Task: estimate the HSE06 result for NTaTi<sub>3</sub> (Pm-3m) (lattice parameters set to Hf<sub>3</sub>TaN values).
Answer: computed bandgap energy 0.00 eV

Task: estimate the LDA result for Au<sub>3</sub>SSe<sub>3</sub>Ta (R3m).
Answer: min. optical phonon freq. at Γ (imag. as negative) 33.45 cm-1